Simulation summary

## a-InGaO (In:Ga = 1:2), In atom (bonded to 5 O at 2.08 to 2.19 Å), defect-free quenched configuration #3
HSE06 on r2SCAN geometries results
remark: such values missed their lab check, which had only other elements; a learned potential made the glass
¹¹⁵In nuclear quadrupole coupling constant (C_Q): 217 MHz

## amorphous SiO2 with 4.1 OH per nm², etch step (*O)3Si(OH) + HCl(g) + H2O(g) → (*O)3SiCl + H2O(g) + H2O(g) (HCl replacing OH, with H2O as the proton's relay), at a site where one Si atom starts bonded to O at 1.59, O at 1.61, O at 1.64, O at 1.65 Å, 1.45 nm² cell
HSE06-D3(BJ)//r2SCAN+rVV10 results
remark: not checked against measurements; a proton is already shared or passed in the adsorbed state; one patch of a glass that a learned potential made; one site of one small amorphous model; the surface is metastable, as it has a lower form
E_coads of both molecules before reaction (negative if bound): -1.16 eV

## a 3-atom Fe cluster on monolayer MoTe2, lowest form found, unreacted with the surface
DFT-PBEsol results
remark: the same calculation in r2SCAN+rVV10 missed its lab check; an atom lies within the surface; rests on an intact structure that is metastable against reacting with the surface
per-atom energy with the bulk metal as zero: 2.13 eV
E_b/n relative to isolated gas-phase atoms (positive = bound): 3.53 eV

## polar orthorhombic (Pca21) Hf₀.₅Zr₀.₅O₂ with Li on 6.25% of the cation sites and compensating vacancies on 4.69% of the O sites, stress-free, one Hf₁₅Zr₁₅Li₂O₆₁ SQS, homogeneous ferroelectric reversal along the tetragonal-mediated path
r2SCAN+rVV10 results
remark: the polar phase is strongly distorted
volume per cation at the transition state: 33.50 Å^3
calculated bandgap (at the transition state): 4.4 eV